Calculated properties

amorphous SiO2 of low density, one HCl molecule, at one cell's bottleneck, in a ring of 8 Si and 8 O atoms, centred 2.35 Å from the nearest atom of the undisturbed glass, closest contact H to O 1.83 Å by transition-state theory on r2SCAN+rVV10 (remark: not checked against measurements; the glass is a bond-switching model; the top is approximate, as no saddle converged; uncertain by an order of magnitude or more; a real film may be far more permeable) → log₁₀ gas permeability in mol·m/(m²·s·Pa), that cell, dilute limit, 200 °C -23.0, log₁₀ gas permeability in mol·m/(m²·s·Pa), that cell, dilute limit, 400 °C -20.7, log₁₀ gas permeability in mol·m/(m²·s·Pa), that cell, dilute limit, 900 °C -18.3
organosilicate glass (SiCOH) with CH2 as a quarter of its bridges (modelled as Si32C16O48H32), one Kr atom by transition-state theory on rev-vdW-DF2 on r2SCAN+rVV10 geometries (remark: not checked against measurements; the glass is a bond-switching model; uncertain by an order of magnitude or more; a real film may be far more permeable) → dilute-gas permeability at 200 °C (log10 of the value in mol/(m s Pa), median of 5 cells) -25.5, dilute-gas permeability at 400 °C (log10 of the value in mol/(m s Pa), median of 5 cells) -22.0
organosilicate glass (SiCOH) with CH3/Si = 2/3 (Si27C18O45H54 model), one H2O molecule, at one cell's bottleneck, centred 2.19 Å from the nearest atom of the undisturbed glass, closest contact H to H 2.23 Å by transition-state theory on r2SCAN+rVV10 (remark: not checked against measurements; the glass is a bond-switching model; a lower path may be missing; the top is approximate, as no saddle converged; uncertain by an order of magnitude or more; a real film may be far more permeable) → log₁₀ gas permeability in mol·m/(m²·s·Pa), that cell, dilute limit, 200 °C -11.4, log₁₀ gas permeability in mol·m/(m²·s·Pa), that cell, dilute limit, 400 °C -11.8
OSG (SiCOH) with one methyl group per three Si atoms (modeled as Si30C10O55H30), one CO2 molecule, at one cell's bottleneck, centred 1.24 Å from the nearest atom of the undisturbed glass, closest contact C to H 2.37 Å by transition-state theory on r2SCAN+rVV10 (remark: not checked against measurements; the glass is a bond-switching model; one of the path's saddles is unconfirmed, so the barrier may be too low; uncertain by an order of magnitude or more; a real film may be far more permeable) → log₁₀ gas permeability in mol·m/(m²·s·Pa), that cell, dilute limit, 200 °C -17.2, log₁₀ gas permeability in mol·m/(m²·s·Pa), that cell, dilute limit, 400 °C -16.5
BPSG dielectric containing three boron and two phosphorus atoms per 14 silicon atoms (represented by Si28B6P4O75), one NO molecule by transition-state theory on rev-vdW-DF2 on r2SCAN+rVV10 geometries (remark: not checked against measurements; the glass is a bond-switching model; the search can miss sites where the gas takes an electron or reacts; uncertain by an order of magnitude or more; a real film may be far more permeable) → dilute-gas permeability at 25 °C (log10 of the value in mol/(m s Pa), median of 5 cells) -26.1, dilute-gas permeability at 200 °C (log10 of the value in mol/(m s Pa), median of 5 cells) -22.0, dilute-gas permeability at 400 °C (log10 of the value in mol/(m s Pa), median of 5 cells) -19.9, dilute-gas permeability at 900 °C (log10 of the value in mol/(m s Pa), median of 5 cells) -17.6
amorphous Al3O3N, one Ar atom, at one cell's bottleneck, in a ring of 5 Al, 1 N and 4 O atoms, centred 0.71 Å from the nearest atom of the undisturbed glass, closest contact Ar to Al 2.36 Å by transition-state theory on r2SCAN+rVV10 (remark: not checked against measurements; a learned potential made the glass; bonds of the glass change; one of the path's saddles is unconfirmed, so the barrier may be too low; uncertain by an order of magnitude or more; a real film may be far more permeable) → log₁₀ gas permeability in mol·m/(m²·s·Pa), that cell, dilute limit, 25 °C -105.7, log₁₀ gas permeability in mol·m/(m²·s·Pa), that cell, dilute limit, 200 °C -72.0, log₁₀ gas permeability in mol·m/(m²·s·Pa), that cell, dilute limit, 400 °C -54.9
a-Si4O5N2, one H2O molecule by transition-state theory on PBE0-D3(BJ) on r2SCAN+rVV10 geometries (remark: not checked against measurements; a learned potential made the glass; may hold only below about 10^2 Pa; for the intact gas, which may also react with the glass; uncertain by an order of magnitude or more; a real film may be far more permeable; in some cells a lower path may be missing, or the top is approximate, as no saddle converged) → dilute-gas permeability at 25 °C (log10 of the value in mol/(m s Pa), median of 5 cells) -30.3
fluorosilicate glass (SiOF) with 7% F (modelled as Si36F8O68), one Kr atom by transition-state theory on PBE0-D3(BJ) on r2SCAN+rVV10 geometries (remark: not checked against measurements; the glass is a bond-switching model; may hold only below about 10^5 Pa; uncertain by an order of magnitude or more; a real film may be far more permeable) → dilute-gas permeability at 25 °C (log10 of the value in mol/(m s Pa), median of 5 cells) -31.8
amorphous Si3N4, one Ar atom, at one cell's bottleneck, centred 1.92 Å from the nearest atom of the undisturbed glass, closest contact Ar to N 2.36 Å by transition-state theory on r2SCAN+rVV10 (remark: not checked against measurements; a learned potential made the glass; bonds of the glass change; the gas only turns or shifts at the saddle; counted from a lower form of the glass; a lower path may be missing; uncertain by an order of magnitude or more; a real film may be far more permeable) → log₁₀ gas permeability in mol·m/(m²·s·Pa), that cell, dilute limit, 25 °C -155.7, log₁₀ gas permeability in mol·m/(m²·s·Pa), that cell, dilute limit, 200 °C -103.5, log₁₀ gas permeability in mol·m/(m²·s·Pa), that cell, dilute limit, 400 °C -77.1, log₁₀ gas permeability in mol·m/(m²·s·Pa), that cell, dilute limit, 900 °C -50.4
hydrogenated amorphous silicon carbonitride (SiCN:H) with 21% H (modelled as Si46N32C26H28), one N2 molecule, at one cell's bottleneck, in a ring of 11 Si, 5 C and 6 N atoms, centred 1.77 Å from the nearest atom of the undisturbed glass, closest contact N to H 2.08 Å by transition-state theory on r2SCAN+rVV10 (remark: not checked against measurements; the glass is a bond-switching model; for the intact gas, which may also react with the glass; the top is approximate, as no saddle converged; uncertain by an order of magnitude or more; a real film may be far more permeable) → log₁₀ gas permeability in mol·m/(m²·s·Pa), that cell, dilute limit, 25 °C -26.3, log₁₀ gas permeability in mol·m/(m²·s·Pa), that cell, dilute limit, 200 °C -22.0, log₁₀ gas permeability in mol·m/(m²·s·Pa), that cell, dilute limit, 400 °C -19.8
borosilicate glass (Si30B8O72 model, Si:B = 15:4), one Ar atom, at one cell's bottleneck, in a ring of 7 Si, 3 B and 10 O atoms, centred 2.34 Å from the nearest atom of the undisturbed glass, closest contact Ar to B 2.71 Å by transition-state theory on r2SCAN+rVV10 (remark: not checked against measurements; the glass is a bond-switching model; may hold only below about 10^5 Pa; uncertain by an order of magnitude or more; a real film may be far more permeable) → log₁₀ gas permeability in mol·m/(m²·s·Pa), that cell, dilute limit, 25 °C -21.0
P-doped amorphous SiO2 (PSG) with eight Si atoms for every P atom (simulation cell Si32P4O74), one triplet O2 molecule, at one cell's bottleneck, in a ring of 9 Si, 1 P and 10 O atoms, centred 2.06 Å from the nearest atom of the undisturbed glass, closest contact O to O 2.51 Å by transition-state theory on r2SCAN+rVV10 (remark: not checked against measurements; the glass is a bond-switching model; the search can miss sites where the gas takes an electron or reacts; uncertain by an order of magnitude or more; a real film may be far more permeable) → log₁₀ gas permeability in mol·m/(m²·s·Pa), that cell, dilute limit, 25 °C -25.3, log₁₀ gas permeability in mol·m/(m²·s·Pa), that cell, dilute limit, 200 °C -21.6, log₁₀ gas permeability in mol·m/(m²·s·Pa), that cell, dilute limit, 400 °C -19.7, log₁₀ gas permeability in mol·m/(m²·s·Pa), that cell, dilute limit, 900 °C -17.6
Si40O40N18C10H14 model of amorphous SiOCN with 11 at.% hydrogen, one CO2 molecule by transition-state theory on r2SCAN+rVV10 (remark: not checked against measurements; the glass is a bond-switching model; for the intact gas, which may also react with the glass; uncertain by an order of magnitude or more; a real film may be far more permeable) → dilute-gas permeability at 200 °C (log10 of the value in mol/(m s Pa), median of 5 cells) -22.4, dilute-gas permeability at 400 °C (log10 of the value in mol/(m s Pa), median of 5 cells) -20.4
hydrogenated amorphous silicon carbonitride (SiCN:H) with 39% H (modelled as Si36N22C28H54), one Xe atom by transition-state theory on rev-vdW-DF2 on r2SCAN+rVV10 geometries (remark: not checked against measurements; the glass is a bond-switching model; uncertain by an order of magnitude or more; a real film may be far more permeable) → dilute-gas permeability at 25 °C (log10 of the value in mol/(m s Pa), median of 5 cells) -41.0, dilute-gas permeability at 200 °C (log10 of the value in mol/(m s Pa), median of 5 cells) -31.2, dilute-gas permeability at 400 °C (log10 of the value in mol/(m s Pa), median of 5 cells) -26.2
amorphous Si36O75H6 cell representing SiO2 with one OH per six silicon atoms, one He atom, at one cell's bottleneck, in a ring of 7 Si and 7 O atoms, centred 1.98 Å from the nearest atom of the undisturbed glass, closest contact He to H 2.07 Å by transition-state theory on r2SCAN+rVV10 (remark: not checked against measurements; the glass is a bond-switching model; uncertain by an order of magnitude or more; a real film may be far more permeable) → log₁₀ gas permeability in mol·m/(m²·s·Pa), that cell, dilute limit, 25 °C -18.5, log₁₀ gas permeability in mol·m/(m²·s·Pa), that cell, dilute limit, 200 °C -16.5, log₁₀ gas permeability in mol·m/(m²·s·Pa), that cell, dilute limit, 400 °C -15.5
a-TiO2, one Ne atom, at one cell's bottleneck, in a ring of 5 Ti and 5 O atoms, centred 1.34 Å from the nearest atom of the undisturbed glass, closest contact Ne to O 2.27 Å by transition-state theory on r2SCAN+rVV10 (remark: not checked against measurements; a learned potential made the glass; bonds of the glass change; the top is approximate, as no saddle converged; uncertain by an order of magnitude or more; a real film may be far more permeable) → log₁₀ gas permeability in mol·m/(m²·s·Pa), that cell, dilute limit, 25 °C -46.9, log₁₀ gas permeability in mol·m/(m²·s·Pa), that cell, dilute limit, 200 °C -34.6, log₁₀ gas permeability in mol·m/(m²·s·Pa), that cell, dilute limit, 400 °C -28.4